DFT results

formula, space group, system, method, remark, result
"Si0.5Ge0.5(100), with OH on each dimer's Si and H on its Ge, on alternate sides of the row", -, "band of the Si-O stretch of OH bonded to Si (mixed with the bend of OH bonded to Si; motion of the slab's own bonds; one mode per cell) at the reacting site after the step O-H* + Hf(NMe2)4 → O-Hf(NMe2)3* + HNMe2, 1.2 nm² cell", r²SCAN+rVV10, one random arrangement of the alloy; the product may have lower forms, harmonic vibrational frequency 802 cm⁻¹
wurtzite AlN with Ca on 2.08% of the cation sites and O on 2.08% of the anion sites, -, "stress-free, one quasi-random Al47CaN47O cell, uniform polarization reversal through the layered hexagonal structure", LDA, not checked against measurements, "polarization switching barrier 184.8 meV per formula unit; reaction energy of polarization switching, E_final − E_initial, without dopant rearrangement 0.0 meV per formula unit; P_s = ΔP/2 along the c axis 133.0 μC/cm²"
"zinc-blende ZnS(110) with 1 ML of H₂S (one per surface Zn), one-third dissociated into SH and H", -, "band of the Mo-O stretch of O bonded to Mo (the higher in wavenumber of 2 such; one mode per cell) at the reacting site after the step S-H* + MoO2Cl2 → S-MoO2Cl* + HCl, 1.2 nm² cell", r²SCAN+rVV10, not checked against measurements; the product may have lower forms, I_IR per cell (E ⊥ surface) 70 km/mol
TiN(100) (clean surface), -, "Ru atom (bonded to 8 C) of intact adsorbed RuCpEt(CO)2, coverage 0.86 per nm²", r²SCAN+rVV10, -, minimum bond distance r_min(Ru–C) 1.86 Å; distance from Ru to its farthest bonded C neighbor 2.32 Å; vertical distance above the highest heavy atom of the adsorbate-free surface 3.2 Å
Si, -, "nearest-neighbor Se_Si–Al_Si pair, net spin 0 μB at charge +1 and 1 μB at charge 0", DD-r²SCAN, "such barriers missed their lab check, and real ones can be far lower", Marcus barrier for conduction-band electron capture by the +1 charge state 0.29 eV
fluorinated monoclinic HfO₂(1̄11) surface (18.3 F/nm²), -, "surface Hf atom (bonded to 3 O and 4 F, and to Cl of the adsorbate; 2.0 Å below the adsorbate-free surface's top heavy atom) beside intact adsorbed ZrCl4, coverage 0.76 per nm²", r²SCAN+rVV10, "the surface is metastable, as it has a lower form; partly dissociated, with a bond stretched by over 18%", minimum bond distance r_min(Hf–O) 1.96 Å; distance from Hf to its farthest bonded O neighbor 2.30 Å; minimum bond distance r_min(Hf–F) 2.07 Å; distance from Hf to its farthest bonded F neighbor 2.44 Å; length of the Hf-Cl bond to the adsorbed species 2.53 Å
an Al vacancy near the interface of Si3N4 on the polar faces of Al0.25Ga0.75N, -, "3.2 Å into the Al0.25Ga0.75N from interface 1, the metal face, (0001), of Al0.25Ga0.75N against Si3N4, at a site bonded to 4 N, Fermi level at the VBM of Al0.25Ga0.75N, against fcc Al", HSE06, one site in one model; a hybrid's energy for a metal is a doubtful reference; not checked against measurements, "ΔE_f, charge state 0 9.35 eV"
nitrogen substituting for oxygen together with added fluorine near the amorphous SiO₂/amorphous InGaZnO₄ interface, -, 1.3 Å into the amorphous InGaZnO4 from interface 1, TASK, one site in one model; a metastable level in HSE06; the glass itself may hold the carrier; its depth differs with its charge; the same calculation in HSE06 missed its lab check, (-1/-2) charge transition level above the a-InGaZnO₄ VBM 1.58 eV
"one Pt adatom on 2% biaxially tensile-strained free-standing monolayer 1H-MoS₂ with two S vacancies, one on each face, as near as they can be", -, "where it lands, in a periodic sheet of 79 atoms", r²SCAN+rVV10, -, HOMO energy relative to the vacuum level on the atom's side -5.83 eV; LUMO energy relative to the vacuum level on the atom's side -4.84 eV
SiC, P6₃mc, "(112̄0) cleavage, 4H polytype, cut between atomic planes 1.54 Å apart, with Si and C outermost on both sides", r2SCAN, -, unrelaxed E_sep (opening δ = 0.15 Å) 0.261 J m⁻²; unrelaxed E_sep (opening δ = 0.3 Å) 0.882 J m⁻²; unrelaxed E_sep (opening δ = 0.45 Å) 1.685 J m⁻²; unrelaxed E_sep (opening δ = 0.56 Å) 2.318 J m⁻²; unrelaxed E_sep (opening δ = 0.6 Å) 2.550 J m⁻²; unrelaxed E_sep (opening δ = 0.8 Å) 3.675 J m⁻²
monoclinic ZrO₂, P2₁/c, "nearest-neighbor Hf_Zr–C_O pair, charge -1, spin 1/2, on the O site with 4 Zr at a mean 2.21 Å, about C1 symmetry, nucleus: O with 1 Hf at 2.15 Å and 3 Zr at 2.19 to 2.26 Å, 2.69 Å from the atom with the most spin", HSE06, this charge is never the stable one, principal component of A(¹⁷O) with the smallest absolute value -4.06 MHz; ¹⁷O principal hyperfine coupling constant (middle by magnitude) -4.21 MHz; ¹⁷O A-tensor eigenvalue of largest magnitude -19.0 MHz; core-polarisation term of the isotropic ¹⁷O HFCC 3.60 MHz
(101)-oriented alpha-cristobalite SiO₂ with 4.9 Q3 Si-OH surface sites per nm², -, "band of the Hf-O stretch of OH bonded to Hf (one mode per cell) at the reacting site after the step Hf-O-H* + ZnEt2 → Hf-O-ZnEt* + C2H6 (earlier: HfCl4 binds at O-H and loses Cl as HCl, then H2O replaces the grafted group's Cl with OH, releasing HCl (three times)), 1.6 nm² cell", PBEsol, "not checked against measurements; another conformer than in r2SCAN+rVV10; the product may have lower forms; less sure, as it couples to atoms that were held", I_IR per cell (E ⊥ surface) 3.7 km/mol
amorphous phase of GeO₂, -, "reaction Ge-O + HBr → Ge-Br + H-O of one molecule with one Ge-O bond, at one 1.76 Å bond picked as typical, with the attacked Ge bonded to 4 O, and the leaving O to 2 Ge at an angle of 116° to the bond, in the product", r²SCAN+rVV10, a learned potential made the glass; the attacked bond doesn't fully break, Ge–O distance (attacked atom to leaving atom) 1.96 Å; distance between the attacked Ge and the Br of the molecule 2.43 Å; separation between the incoming molecule's Br and the transferred H 3.64 Å; d(O_leaving–H_transferred) 0.98 Å
the reaction RuOF4* → RuOF3* + F* on Ru(0001) precovered with 23.6 B per nm², -, 1.02 nm² cell, r²SCAN+rVV10//rev-vdW-DF2, the same calculation in rev-vdW-DF2 missed its lab check on clean surfaces' barriers; the layer has a lower arrangement that the search missed; the search may have missed a lower arrangement of the layer; it binds differently on the clean surface, "change in apparent activation energy relative to the clean surface, both measured from the gas phase 0.07 eV"
In-Zn-O in the amorphous phase (In:Zn at. ratio 1:3), -, "Zn atom (bonded to 4 O; 3.65 Å from the defect) at interstitial H (charge -1; as H on metal; nearest metals Zn at 1.6 Å, In at 1.9 Å, Zn at 2.7 Å, Zn at 3.0 Å and Zn at 3.1 Å)", LAK on r²SCAN geometries, such values missed their lab check; a learned potential made the glass; usually not the lowest form at this charge, ⁶⁷Zn NMR quadrupolar coupling parameter C_Q -16.4 MHz
NiSi, Pnma, "hafnium atoms randomly occupying silicon lattice sites, 3.1 per 100 lattice sites, or 6% of the Si sites", PBEsol, many defects may have changed form on relaxing, ρ_calc 6.64 g/cc; ΔV/V_0 vs. the defect-free crystal with equal site count (uncertainty ≥ 0.5 percentage points) 1.7 %